Calculated properties

Crystal & Space group & Case & Theory & Remark & Result \\
\hline
K1 Li1 Mg1 O2 & #12 & - & PBEsol & - & softest optical mode frequency at q = 0 (negative if unstable) 63.40 cm-1 \\
MnFe2CoPt2 & P4mm & - & MACE-MPA-0 (machine-learned potential) & - & isotropic shear modulus μ (Hill approximation) 83.86 GPa; polycrystalline Young's modulus (Hill) 212.9 GPa; C11 294.2 GPa; C12 49.29 GPa; C13 125.6 GPa; C33 196.8 GPa \\
TiTa5Al2C4 & P3m1 & Nb substituting for Ti, 1 in 4 & PET-MAD-S 1.6 (machine-learned potential) & - & substitutional energy 0.44 eV \\
B2 Cr1(11-20) & #166 & 5.8 Å thick layer & r2SCAN & doubtful: it includes the strain energy of another functional's geometry & surface energy 3.22 J m-2 \\
BaNiGe & Pnma & - & vdW-DF2 & - & electronic density of states near the Fermi level (within about 0.4 eV) 0.630 states/eV per atom \\
Al3 Ge2 Mg3 Pt1 & #189 & - & r2SCAN & doubtful & electronic density of states near the Fermi level (within about 0.4 eV) 0.226 states/eV per atom \\
Cu1 Ni2 Ti1 & #123 & - & EAM (force field) & doubtful: it relaxed to a cell whose proportions differ from the given one's by over 8% & volume per atom 13.0 Å³ per atom \\
Cu6 Ni1 Pt5 & #71 & V_Pt^{0} center (site 3 of 3), 36-atom supercell, referenced to the pure elements & WC & doubtful: it includes the strain energy of another functional's geometry & ΔE_f 2.10 eV \\